Calculated properties

compound, space group, functional, remark, lowest Γ-point phonon frequency excluding acoustic modes (imaginary reported as negative) [1/cm]
Pd₃NiGe₄, Pm, PET-OMat-S (machine-learned potential), -, 82.24
CoNi3, R-3m, MEAM (force field), -, 111.1
Ba₂ZrSnO₆, Fm3̄m, DFT-PBEsol, doubtful, 58.26
Cs₆OI₄, R3̄c, MACE-MPA-0 (machine-learned potential), -, 16.31